bare Au(111), band of the symmetric C-H stretch of CH3 bonded to Si (3 modes per cell) at the reacting site after the step SiMe3(NMe2) → SiMe3* + NMe2*, 1.2 nm² cell by PBEsol (remark: such values missed their lab check in r2SCAN+rVV10; the real surface's full reconstruction is left out; the product may have lower forms) → intensity-weighted mean harmonic frequency 2927 1/cm
(Sr, Nb) co-doped monoclinic HfO2 (P21/c) with 3.12% Sr and 6.25% Nb on the cation sites, fully relaxed, single Hf29Nb2SrO64 SQS by HSE06 → average low-frequency dielectric constant at constant strain 18.3, lowest principal static dielectric constant at constant strain 15.0, intermediate principal value of the clamped static dielectric tensor 19.0, ε_max^S (static, largest principal value) 20.9
V2AlC (vanadium aluminum carbide) (P6_3/mmc, no. 194), gallium in an interstitial position (Ga_i) by PBEsol on r²SCAN geometries (remark: not checked against measurements) → heat of solution of Ga from bulk gallium 3.02 eV
2-atom Mn nanocluster on β-Si3N4(10-10) whose surface holds 4.5 NH2 and 4.5 NH per nm², energetically preferred 3D or upright adsorption geometry by r²SCAN+rVV10 (remark: may include a change of the surface itself) → shortest intracluster Mn–Mn distance 2.63 Å, shortest distance to a surface N atom 2.27 Å, Σq_Bader over the cluster atoms 0.11 e, net Hirshfeld spin moment of the cluster 9.8 μ_B, cluster/support interaction energy with the isolated cluster kept at its adsorbed geometry (positive for attraction) 1.27 eV
reaction Ru(hfac)2(CO)2* → Ru(hfac)(CO)2* + hfac* on Ru(0001) precovered with 15.7 Zn per nm², 1.59 nm² cell, hfac: hexafluoroacetylacetonate by harmonic transition-state theory on rev-vdW-DF2 (remark: this method missed its lab check on clean surfaces' barriers; DFT didn't follow the whole path; may be too fast, as any rise to the separated fragments isn't counted) → log10 kf(200 °C) in s⁻¹ 1.9, log10 kf(300 °C) in s⁻¹ 4.0, log10 kf(400 °C) in s⁻¹ 5.4, log10 of the reaction probability per incident gas molecule at 300 °C -11.1
regular Si-O bond near the interface of HfO2/SiO2 on the Si(110) surface, 1.0 Å into the amorphous SiO2 from interface 1, the upper (110) face of Si against SiO2, total charge 0, reaction: among the atoms of Si-O + HF, a step that breaks O-H and F-H and forms O-H, Si-F, O-Hf and Si-F by HISS (remark: one path at one site in one model; a more direct path may be much lower; an end point may not be fully relaxed; not checked against measurements) → activation energy of the forward reaction 0.98 eV, back-reaction barrier, Eb,rev 0.45 eV
the aqueous oxidation of the Cd-Te bond of Cd(OH)(H2O)2-TeH (a cluster model of CdTe) by Br2, 3 further explicit waters, etchant at 1 mol/L, multistep oxidation by ωB97M-V/SMD//B3LYP-D4 (remark: this method missed its lab check; a structure keeps a stray imaginary mode; includes the metal's uptake of water; the metal may hold too few waters) → complexation free energy at 25 °C (reactant complex minus separated reactants) 11.0 kJ mol⁻¹, G(INT1) − G(separated reactants), intact bond, metal with no new group other than water, 25 °C -84.1 kJ mol⁻¹, G(INT2) − G(separated reactants), bond intact, oxidant split, no new ligand other than H2O on the metal, 25 °C -129.2 kJ mol⁻¹, Gibbs energy of the third intermediate relative to the separated reactants (with the bond whole and no new group other than water on the metal after the oxidant has split, 25 °C) -155.9 kJ/mol, Gibbs free energy change from the separated reactants to the product complex at 25 °C -199.8 kJ mol⁻¹
wurtzite AlN (P63mc), Zr on Al's site next to interstitial N, charge +1, spin 1/2, about C1 symmetry, nucleus: N with 4 Al at 1.86 to 1.90 Å, 3.73 Å from the atom with the most spin by r²SCAN on HSE06 geometries → ¹⁴N nuclear quadrupole coupling constant -0.54 MHz, atomic spin population (Voronoi partitioning) 0.028 electrons
polar orthorhombic (Pca21) Hf0.5Zr0.5O2 with Al on 3.12% of the cation sites and H on 1.56% of the anion sites, stress-free, one quasi-random Zr16Hf15AlO63H cell, uniform polarization reversal through the tetragonal structure by LDA (remark: the same calculation in r2SCAN+rVV10 missed its lab check; real films switch at far lower fields) → intrinsic coercive field from the maximum slope of the switching path, forward 13.7 MV/cm, backward intrinsic coercive field (maximum-slope estimate from the switching path) 10.9 MV/cm
NiSi (nickel monosilicide) (Pnma, no. 62), one excess Cr atom, kick-out configuration on an Ni site by optB86b-vdW on r²SCAN geometries → local magnetic moment on Cr 0.68 μ_B
(0001) surface of α-Al2O3, hydroxylated with 15.3 bridging OH per nm², reaction O-H* + InMe2(dmp) → O-InMe(dmp)* + CH4 (first ligand exchange; dmp = 3-dimethylaminopropyl), calculated in a cell of 1.37 square nanometers by r²SCAN+rVV10 (remark: this method missed its lab check on barriers) → energy barrier relative to the adsorbed reactants 0.99 eV, transition state energy ETS referenced to the non-interacting reactants -0.09 eV, Ea,rev (from adsorbed products) 1.45 eV, overall barrier height including desorption, max(Ej − Ei) over all states i and later states j 0.99 eV
amorphous HfO2 with 6.7 F per nm², N atom (bonded to 2 C and Hf, and to Hf of the surface; one of 2 alike) of intact adsorbed HfCp(NMe2)3, coverage 0.84 per nm² by PBEsol ΔSCF on r²SCAN+rVV10 geometries (remark: its lab check passed, but had no case like this; one small patch, and a learned potential made the glass; the surface is metastable, as it has a lower form) → N 1s binding energy (referenced to the vacuum level of the adsorbate-free surface, calibrated to one measured line) 404.02 eV
Mo3Si (trimolybdenum silicide) (Pm-3n, no. 223), unsupported (100) film with a thickness of 0.92 nm, made, 7-atomic-layer slab, Mo/Si termination on both surfaces, T = 300 K, transport along the higher-conductivity in-plane <100> direction by RPBE on rescaled r²SCAN geometries (remark: not checked against measurements) → ballistic conductance per unit width at E − EF = -0.2 eV 7.14 G₀/nm, ballistic conductance per unit width at E − EF = -0.1 eV 8.06 G₀/nm, ballistic conductance per unit width at E − EF = +0.1 eV 8.54 G₀/nm, ballistic conductance per unit width at E − EF = +0.2 eV 8.16 G₀/nm
clean GaN(10-10) surface, recoil ejection of Ga from the surface, single recoil event of 10.3 eV, Ga knocked outward at 0° to the surface normal, starting 0.26 Å below the highest atom, 3 Ga-N bonds to the substrate, 0.99 nm² supercell at 0 K by r²SCAN molecular dynamics → maximum restoring force F_max on Ga 4.72 eV/Å, vertical rise Δz of Ga at maximum force 0.87 Å, outgoing angle θ_out measured from the normal as the Ga gets clear of the surface 20 deg, surface-parallel component of the Ga kinetic energy at escape 0.13 eV, total kinetic energy of the slab atoms at the moment the Ga comes clear 0.47 eV, largest substrate-atom displacement u_max at the instant the emitted Ga gets clear 0.49 Å
MoP (molybdenum phosphide) (P-6m2, no. 187), migration of the magnesium interstitial by RPBE on r²SCAN geometries (remark: not checked against measurements) → in-plane migration barrier, (001) plane 0.91 eV, Em (3D) 1.39 eV, transition-state solution energy of Mg, highest saddle, vs. elemental bulk Mg 6.74 eV
W(110) covered by half a monolayer of O in 3-fold hollow sites with (2×1) periodicity, band of the symmetric Si-C stretch of CH3 bonded to Si (one mode per cell) at the reacting site after the step SiMe3(NMe2) → SiMe3* + NMe2*, cell covering 1.1 square nanometres by rev-vdW-DF2 (remark: not checked against measurements; the product may have lower forms) → out-of-plane IR intensity per cell 0.5 km/mol
nitrided SiO2/Si(001), added N atom (bonded to 3 Si at 1.70 to 1.93 Å; 0.6 Å into the Si from the interface) at a regular Si-Si bond with added N (charge -1; 1.0 Å into the Si from the interface) in a stack by HSE06 ΔSCF (remark: atoms' shifts narrowly missed their lab check; one small model of the interface) → N 1s BE (vs. Si VBM, calibrated to one measured peak) 395.56 eV
N2O on the (110) surface of molybdenum precovered with 2.7 CH2CHCH2 species per nm², 1.12 nm² of surface per periodic cell by rev-vdW-DF2 (remark: an adsorbed state may be short-lived; it may split as it lands) → d_min(N–Mo), adsorbate N to surface Mo 2.05 Å, d_min(O–Mo), adsorbate O to surface Mo 2.02 Å, intra-adsorbate N–N bond length 1.32 Å, length of the N–O bond in the adsorbed state 1.57 Å
bare Ti(0001), ordered monolayer of the amine C10H6F17N (R-NH2 → RNH2*, R = 1H,1H,2H,2H-perfluorodecyl), 2.69 molecules per nm², 1 per cell by rev-vdW-DF2 (remark: this kind of calculation missed its lab check; r2SCAN+rVV10's magnetism here may be an artefact; without spin, though the layer may be magnetic) → monolayer thickness d between the uppermost atoms of the uncoated substrate and of the molecules, neglecting H 11.7 Å
3C-gallium phosphide, copper atom occupying a gallium lattice site (CuGa), net spin moment: 1 μB for charge -1, 0 μB for charge -2 by DD-r²SCAN + one-dimensional multiphonon theory with HSE06 coupling (remark: from an extrapolated curve; other routes probably dominate; such values missed their lab check badly, and real capture can be far faster) → direct nonradiative multiphonon hole capture cross section at T = 300 K, initial charge state -2 5.9e-24 cm²
SiH3CH3(ads) → SiH2CH3(ads) + H(ads) on MoSi2(112) (tetragonal, Si termination, Br precoverage 6.5 nm⁻²), 1.24 nm² of surface per periodic cell by rev-vdW-DF2 (remark: this method missed its lab check on clean surfaces' barriers; the layer has a lower arrangement that the search missed; the surface itself rearranges; the layer rearranges into a higher form than its reference, and a lower one may exist) → transition-state energy relative to the gas-phase reactant 0.89 eV
CoSi2 (cobalt disilicide) (Fm-3m, no. 225), site-exchange disorder, degree of long-range order 0.74 on a scale from 0 (random) to 1 (ordered), ferromagnetic initial guess by LDA on PBEsol geometries (remark: not fully relaxed) → average magnitude of the atomic magnetic moments 0.02 μ_B, highest absolute value of the atom-resolved magnetic moments mi 0.98 μ_B
InP (indium phosphide) (F-43m, no. 216), As_P at the P core of the 90° Shockley partial dislocation, Burgers vector 1/6⟨112⟩, line along ⟨110⟩, glide plane (111), core structure: glide set, with the double-period reconstruction, one defect per 16.7 Å of line by HSE06 on r²SCAN geometries (remark: the same calculation in r2SCAN missed its lab check in Si) → segregation energy to the dislocation for charge state 0, sign chosen so that positive means attraction 0.10 eV
amorphous TiSi2O6, reaction Si-O + H2O → Si-OH + H-O of one molecule with one Si-O bond, at one 1.61 Å bond picked as typical, with the attacked Si bonded to 4 O, and the leaving O to 1 Si and 1 Ti at an angle of 139° to the bond by transition-state theory on r²SCAN+rVV10 (remark: not checked against measurements; a learned potential made the glass; other bonds change too; the attacked bond doesn't fully break; a higher saddle may lie on the way; no tunnelling or back reaction) → common logarithm of the preexponential factor A in s⁻¹ (T = 25 °C, zero-point contribution included) 10.4, common logarithm of the preexponential factor A in s⁻¹ (T = 400 °C, zero-point contribution included) 10.4, common logarithm of the preexponential factor A in s⁻¹ (T = 900 °C, zero-point contribution included) 10.4
the gas-phase protolysis ScCp3 + N2H4 → Sc(NH2NH)Cp2 + CpH by r²SCAN-D4//ωB97X-D3(BJ) (remark: the same calculation in ωB97M-V missed its lab check on transition metals' reaction enthalpies) → ΔHr(T = 298 K) -18.2 kJ mol⁻¹
CH3NCH2 on MnP-type RhSi(011) (axes b < a < c), Si termination, precovered with 12.6 Si per nm², 1.58 nm² of surface per periodic cell by RPBE//rev-vdW-DF2 (remark: the same calculation in rev-vdW-DF2 missed its lab check on clean surfaces; the surface itself rearranges; the search may have missed a lower arrangement of the layer) → binding energy to the surface (negative if bound) -0.89 eV, change in E_ads with respect to the pristine surface (positive = less strongly bound) -0.14 eV
α-cristobalite SiO2(101) with 2.4 OSiMe3 and 2.4 OH per nm², one impact of a neutral 25 eV Ar atom, incident along the normal, aimed at a point 0.1 Å from the highest Si atom, on a line that passes 0.87 Å from H 2.2 Å above the top and 1.28 Å from C 1.2 Å above the top, slab at 0 K by r²SCAN molecular dynamics (remark: the total energy wasn't well conserved; one trajectory, not a mean) → maximum recoil energy Er,max of Si slab atoms 3.72 eV, maximum recoil energy Er,max of O slab atoms 2.42 eV, maximum recoil energy Er,max of H slab atoms 1.51 eV, maximum recoil energy Er,max of C slab atoms 4.50 eV
polar o-HfO2 with 12.5% of the cations replaced by Sc and 3.12% of the O sites left vacant as compensation, Hf28Sc4O62 SQS supercell, one configuration, matched to the polar phase's (001) plane at -2% biaxial strain, own lowest-energy orientation by r²SCAN+rVV10 (remark: not checked against measurements) → minimum pseudocubic lattice parameter 4.929 Å, intermediate pseudocubic lattice parameter 5.100 Å, longest edge of the pseudocubic cell 5.233 Å
the second intermediate in the aqueous cleavage of the Mo-O bond of MoO2(OH)-OMoO2OH (a cluster model of MoO3) by HF2⁻, 2 further explicit waters, etchant at 1 mol/L, a path on which the metal first binds the new group; at this point: with the bond whole and a new group other than water on the metal by ωB97M-V/SMD//B3LYP-D4 → Mo-O WBO (bond to leaving group) 0.78, partial charge on the central Mo from IAO population analysis 1.94 e, leaving O atom charge (IAO) -0.81 e
gaseous P(NH2)(OtBu)2, name: aminobis(tert-butoxy)phosphine by PBE0-D3(BJ)//ωB97X-D3(BJ) (remark: not checked against measurements; the ion is at best metastable) → EA (adiabatic, anion made up of loosely associated fragments) -0.13 eV, vertical photodetachment energy of the anion (loosely associated fragments) 2.54 eV
hydroxylated wurtzite ZnO(0001) with 5.6 bridging OH/nm², reaction OH* + N2H4 → NHNH2* + H2O (surface group's replacement), cell cross-section 1.08 nm² parallel to the surface by r²SCAN+rVV10 (remark: not checked against measurements; a more strongly bound state lies off this path; the polar slab has an unscreened field; the product isn't quite the equation's) → activation barrier relative to the adsorbed state 0.19 eV, energetic span δE, max(Ej − Ei) with state j after state i, desorption included 1.30 eV
cubic yttrium oxide, titanium atom occupying an yttrium lattice site (TiY), global-minimum configuration found for each charge state by DD-r²SCAN (remark: the supercell may bias an open shell's anisotropy; not checked against measurements) → linear strain dependence of the formation energy under in-plane biaxial tension on (001), defect charge -1, Fermi level pinned at the valence band edge 30 meV/%, minimum ∂E_form/∂ε over orientations, uniaxial tension along [110] with lateral relaxation, charge state -1, Fermi level at Ev 5 meV/%, max ∂E_form/∂ε for [110] uniaxial stress, tension positive, maximum taken over orientations, charge state q = -1, εF = VBM 20 meV/%